First-principles data

B<sub>2</sub>NP [P3m1, trigonal], ε_[1-100] = -0.5%, uniaxial by GGA-PBEsol => lowest optical phonon at the zone centre (negative if imaginary) 266.1 cm⁻¹
ThIr [Cmcm, orthorhombic] by GGA-PBEsol => volume 22.7 Å³ per atom